r2SCAN with HSE06 band edges predicts that Ni on Sn's site in BiSnSbO6 (P312) (remark: further charges may be stable) has a trap level E_t − E_v (0/−) of 1.22 eV, a trap depth E_c − E_t (0/−) of 2.23 eV, a trap level E_t − E_v (−/2−) of 1.38 eV and a trap depth E_c − E_t (−/2−) of 2.07 eV.
HSE06 gives O vacancy in rutile TiO2 (P42/mnm) (remark: further charges may be stable) a trap level E_t − E_v (2+/+) of 3.12 eV and a trap depth E_c − E_t (2+/+) of 0.28 eV.